GGA-PBE run on TaNb4C3N2 (Amm2, orthorhombic) finished: average volume per atom = 11.3 Å^3/atom
GGA-PBE run on B2 NiAl (Pm-3m), (110) surface, 12.3 Å film finished: average distance from each atom to its closest neighbor = 2.474 Å, film thickness measured between the outermost atomic centers = 10.39 Å, shortest nearest-neighbor distance = 2.420 Å
WC run on (0 1 0) TiGeO4 surface (Cmmm, orthorhombic), 6.4 Å thick film finished: ionization energy = 7.82 eV
PBE0@PBE run on HfGeO4 (Cmmm), (100) surface, 12.9 Å film finished: theoretical bandgap energy = 3.84 eV